[AM05] Mn2CuGe (space group P4/mmm), spins up-up-down-down: maximum site-projected spin moment = 2.610 μ_B, energy difference ΔE with respect to the FM-initialised solution = 59.08 meV per Mn atom
[Hartree-Fock] C₁₆H₂₈CuN₂O₂ (space group C2/c), (100)-plane biaxial strain: -2.25%, cell clamped out of plane: maximum site-projected spin moment = 0.930 μ_B
[SCAN] BaCaRuGaO₆ (space group F4̄3m) (remark: not the ground state): maximum site-projected spin moment = 1.940 μ_B
[PBE+U] NaLiV₃O₇ (space group Fmmm): maximum site-projected spin moment = 0.990 μ_B
[HSE06 hybrid DFT] HfTi₂Cr₂N₅ (space group R3̄m) (remark: not the ground state): maximum site-projected spin moment = 2.300 μ_B
[BEEF-vdW] C₁₂H₃₆Cl₁₂O₆S₆Tc₃ (space group P1̄), 3 GPa: maximum site-projected spin moment = 2.332 μ_B
[rev-vdW-DF2] HfZrVS₆ (space group P3m1), [112̄0]–[11̄00] shear strain: +2.25%: maximum site-projected spin moment = 1.116 μ_B, strain energy Es = 1.697 meV/atom, shear stress τ = 1.179 GPa
[HSE06 hybrid DFT] MnCoLiAu6 (space group Cm): maximum site-projected spin moment = 4.513 μ_B
[LDA (VWN)] Y₃Ni₂MnAl₃ (space group P6̄2m), two-up, one-down spin sequence: maximum site-projected spin moment = 2.364 μ_B
[HSE06 hybrid DFT] CsRb₂IrO₄ (space group I4̄m2): maximum site-projected spin moment = 0.974 μ_B
[HSEsol] NaPrRuH₆ (space group P4/nmm): maximum site-projected spin moment = 1.908 μ_B
[HSE06+D3(BJ)] VBr3 (space group C2/m), spins alternating (001) planes: maximum site-projected spin moment = 1.908 μ_B, energy difference E − EFM (reference initialized as FM) = -0.15 meV per V atom
[HSE06 hybrid DFT] CoAl2SO8 (space group Cmmm), +0.8% biaxial strain in the (001) plane: maximum site-projected spin moment = 0.913 μ_B, strain energy Es = 1.292 meV/atom, ⟨σ∥⟩ (tension positive) = 3.542 GPa
[rVV10+U] SrMg₂NiF₈ (space group P2/m), parallel (FM) spin order: maximum site-projected spin moment = 1.770 μ_B
[r2SCAN meta-GGA] scheelite-type samarium arsenate, +0.8% biaxial strain parallel to (001): maximum site-projected spin moment = 4.945 μ_B, strain energy Es = 1.354 meV/atom, ⟨σ∥⟩ (tension positive) = 2.152 GPa
[HISS] Mn₂MoN (space group R3m), -2% biaxial strain parallel to (112̄0) (remark: doubtful: the cells may be in different spin or electronic states, so their differences needn't come from the stated change): maximum site-projected spin moment = 3.257 μ_B
[vdW-DF-C09] stannite CuMn₂InSe₄, uniaxial strain ∥ [110]: +0.5%: maximum site-projected spin moment = 4.438 μ_B
[GGA-PBEsol] copper(II) chloride, sheet, -1.2% in-plane uniaxial strain perpendicular to the shortest lattice vector: maximum site-projected spin moment = 0.469 μ_B, strain energy Es = 0.329 meV/atom, 2D uniaxial stress σ (positive in tension) = -0.143 N/m
[BEEF-vdW] rhenium tetrachloride (space group Cmmm): maximum site-projected spin moment = 2.053 μ_B
[DFT-LDA] CdMnTe2 (space group Cm), -1% biaxial strain in the (001) plane: maximum site-projected spin moment = 4.625 μ_B
[HSE06 hybrid DFT] AgMnZnAsTe₄ (space group I4̄): maximum site-projected spin moment = 4.461 μ_B
[HSE06 hybrid DFT] Fe₂AlSe₂ (space group I4/mmm): maximum site-projected spin moment = 3.049 μ_B
[GGA-PBEsol] NdMgPO (space group R3̄m), +1.6% biaxial strain parallel to (112̄0): maximum site-projected spin moment = 2.851 μ_B, strain energy Es = 3.883 meV/atom, ⟨σ∥⟩ (tension positive) = 2.205 GPa
[HSEsol] FeCuSe3 (space group R-3): maximum site-projected spin moment = 3.099 μ_B